| Crystal | Space group | System | Theory | Remark | Result |
|---|---|---|---|---|---|
| the aqueous cleavage of the Si-N bond of Si(NH2)3-NHCH3 (a cluster model of SiCN) by acid hydrolysis with H3O⁺ | - | 3 further explicit waters, etchant at 1 mol/L, associative path | PBE0-D3(BJ)/SMD//B3LYP-D4 | this method missed its lab check; probably overstates the barrier, as another protonated group would leave first; ωB97M-V's Si-N barriers are far below those from measured etch rates | Gibbs energy barrier at 25 °C (largest rise from the reactants or any minimum reached first) 40.6 kJ/mol; log10 of the Eyring rate per bond in s⁻¹ (25 °C, 1 mol/L of etchant) 5.7 |
| monoclinic HfO2 | P21/c | Nb on Hf's site, net spin 1 μB at charge 0 and 2 μB at charge -1 | HISS | such values missed their lab check | relaxation energy (charge 0, from the geometry of charge -1) 1.01 eV; Huang Rhys factor (charge 0, from the geometry of charge -1) 17; effective phonon energy (charge 0, along the 0/-1 configuration coordinate) 55 meV; relaxation energy (charge -1, from the geometry of charge 0) 1.01 eV; Huang Rhys factor (charge -1, from the geometry of charge 0) 17; effective phonon energy (charge -1, along the 0/-1 configuration coordinate) 53 meV |